otherwise H-terminated Ge0.875Sn0.125(001)-(2×1), coherently strained to Ge (−1.9% strain), reaction Si2H6(g) → SiH3* + SiH3* (dissociative adsorption) at the two atoms of one dimer (bare Ge and bare Ge), surface supercell of 2.56 nm² by r²SCAN+rVV10 (remark: one random arrangement of the alloy) => length of the new Si-Ge bond in the product (shorter of two) 2.37 Å, length of the new Si-Ge bond in the product (longer of two) 2.38 Å